Calculated properties

According to HSE06, FeMn$_{3}$Ni$_{4}$ (I4/mmm) (remark: doubtful: it includes the strain energy of another functional's geometry) has a mixing enthalpy with respect to P4/mmm NiFe and P4/mmm NiMn of 76.36 meV atom⁻¹.